Computed values

compound & case & theory & remark & energy per atom referenced to the P4mm structure [meV per atom] \\
\hline
cubic perovskite TiPbO$_{3}$ & optimized from Pm-3m input geometry & RPBE & doubtful: it includes the strain energy of another functional's geometry & 37.95 \\
cubic TiBaO$_{3}$ & optimized from Pm-3m input geometry & PBE+U & - & 0.05 \\